According to r2SCAN+rVV10, RbIn2Sn2 intermetallic in I4/mmm has a density of 5.76 g/cm³, an energy above competing phases of -3 meV/atom, a cohesive energy of 2.83 eV/atom and a states at Fermi level of 0.21 per eV per atom.
According to r2SCAN, MgNi5As2 (magnesium nickel arsenide) in Immm has a density of 7.39 g/cm³, an energy above competing phases of 40 meV/atom, a cohesive energy of 4.08 eV/atom and a states at Fermi level of 0.59 per eV per atom.